Calculated properties

Ba2HfZrO6 in P4/mmm by DFT-PBEsol -> atomic volume 14.4 Å³ per atom